Simulation summary

Formula & Space group & System & Method & Remark & Result \\
\hline
SiH₃ adlayer on the Si-terminated C49-TiSi₂(021) surface (a < c < b) & - & A = 1.36 nm² & rev-vdW-DF2 & at best metastable in rev-vdW-DF2 & work function at an adsorbate density of 7.4 nm⁻² 4.53 eV; adsorbate Bader charge, averaged over the adlayer, at 7.4 adsorbates/nm² -0.08 e \\
adsorbed PF₃ on the (211) surface of rhodium & - & A = 1.07 nm² & rev-vdW-DF2 & - & work function at an adsorbate density of 3.7 nm⁻² 5.72 eV; adsorbate Bader charge, averaged over the adlayer, at 3.7 adsorbates/nm² 0.07 e; work function at an adsorbate density of 4.7 nm⁻² 5.78 eV; adsorbate Bader charge, averaged over the adlayer, at 4.7 adsorbates/nm² 0.07 e; work function at an adsorbate density of 5.6 nm⁻² 5.78 eV; adsorbate Bader charge, averaged over the adlayer, at 5.6 adsorbates/nm² 0.06 e \\
pseudomorphic Ta on Rh(100) & - & 3 monolayers & r2SCAN+rVV10 & - & electronic work function (EWF) 5.05 eV; shortest bond from the contact layer to a substrate Rh atom 2.79 Å; mean Bader charge per first-layer atom 0.49 e; unsigned Hirshfeld spin moment per atom in the outermost layer 0.00 μB; d-band center (εd) of the topmost layer relative to EF 1.14 eV \\
coherent epitaxial Pd film on Mo(110) & - & 1 ML & r2SCAN+rVV10 & - & electronic work function (EWF) 4.48 eV; shortest bond from the contact layer to a substrate Mo atom 2.69 Å; mean Bader charge per first-layer atom -0.35 e; unsigned Hirshfeld spin moment per atom in the outermost layer 0.00 μB; d-band center (εd) of the topmost layer relative to EF -2.55 eV \\
adsorbed layer of CHC on Si-terminated MnP-type RhSi(011), indexed with b < a < c & - & A = 1.58 nm² & rev-vdW-DF2 & - & work function at an adsorbate density of 0.6 nm⁻² 4.75 eV; adsorbate Bader charge, averaged over the adlayer, at 0.6 adsorbates/nm² -1.68 e; work function at an adsorbate density of 2.5 nm⁻² 4.48 eV; adsorbate Bader charge, averaged over the adlayer, at 2.5 adsorbates/nm² -1.69 e; work function at an adsorbate density of 3.2 nm⁻² 4.37 eV; adsorbate Bader charge, averaged over the adlayer, at 3.2 adsorbates/nm² -1.43 e \\
an adlayer of NH on N-terminated ε-TaN(10-11) & - & 1.12 nm² cell & rev-vdW-DF2 & the surface itself rearranges & work function at an adsorbate density of 12.5 nm⁻² 3.74 eV; adsorbate Bader charge, averaged over the adlayer, at 12.5 adsorbates/nm² -0.80 e \\
Cl-adsorbed NiSi(010) (3.5 atoms/nm² on the bare surface, Pnma setting with b shortest) & - & cell area 1.13 nm² & rev-vdW-DF2//r2SCAN+rVV10 & the starting surface has a lower form & vacuum level relative to the Fermi level 5.39 eV; Φ(modified) − Φ(unmodified) 0.52 eV \\
an adlayer of OH on Si-terminated CoSi2(111) & - & 1.12 nm² cell & rev-vdW-DF2 & the surface itself rearranges; lies above a mixture of thinner and denser layers in rev-vdW-DF2; may be far too high, as forms that rebuild the surface were set aside & work function at an adsorbate density of 16.1 nm⁻² 4.46 eV; adsorbate Bader charge, averaged over the adlayer, at 16.1 adsorbates/nm² -0.79 e \\
an adlayer of atomic P on Ru/Si-terminated CsCl-type RuSi(110) & - & 0.97 nm² cell & rev-vdW-DF2 & - & work function at an adsorbate density of 8.2 nm⁻² 5.25 eV; adsorbate Bader charge, averaged over the adlayer, at 8.2 adsorbates/nm² -0.39 e; work function at an adsorbate density of 10.3 nm⁻² 5.18 eV; adsorbate Bader charge, averaged over the adlayer, at 10.3 adsorbates/nm² -0.39 e; work function at an adsorbate density of 14.4 nm⁻² 4.81 eV; adsorbate Bader charge, averaged over the adlayer, at 14.4 adsorbates/nm² -0.18 e \\
Mo & #229 & unsupported (100) film with a thickness of 0.63 nm, made, 4 atomic layers thick, top surface covered by an ordered chlorine overlayer at 10.1 atoms nm⁻² & RPBE on rescaled r2SCAN geometries & this method missed its lab check on elements' work functions & WF (avg. of top and bottom faces) 4.20 eV \\
an adlayer of SiH on Sc/Si-terminated ScSi(010) (axes c < a < b) & - & 1.16 nm² cell & rev-vdW-DF2 & lies above a mixture of thinner and denser layers in rev-vdW-DF2 & work function at an adsorbate density of 5.2 nm⁻² 4.44 eV; adsorbate Bader charge, averaged over the adlayer, at 5.2 adsorbates/nm² -0.52 e \\
Nb & Im-3m & free-standing 0.45 nm diameter [110] nanowire, 4 atoms per repeat & RPBE on rescaled r2SCAN geometries & this method missed its lab check on elements' work functions; run without spin, though it may be magnetic & workfunction ϕ 3.43 eV \\
RuAl & #221 & unsupported (100) film with a thickness of 0.75 nm, made, ordered array of 5.6 fluorine adatoms per nm² on the upper face of 5 atomic layers ending in aluminum on both sides & r²SCAN & this method missed its lab check on elements' work functions & WF (avg. of top and bottom faces) 4.77 eV \\
free-standing pristine graphene, at 2% biaxial tension & - & - & r2SCAN+rVV10 & - & work function 4.44 eV \\
bare Cu(111) surface & - & full inhibitor layer of FC6H4NH2 (bound by FC6H4NH2 → C6H5NF* + ½ H2), 1.48 nm² slab cell, inhibitor loading 5.4 molecules/nm² & r2SCAN+rVV10 & the full layer is unfavourable at 200 °C and 100 Pa & electronic work function (eWF) 5.11 eV \\
pseudomorphic V on monolayer h-BN & - & 1 monolayer & r2SCAN+rVV10 & - & electronic work function (EWF) 5.79 eV; shortest bond from the contact layer to a substrate N atom 2.09 Å; mean Bader charge per first-layer atom 0.26 e; unsigned Hirshfeld spin moment per atom in the outermost layer 0.00 μB; d-band center (εd) of the topmost layer relative to EF 0.76 eV \\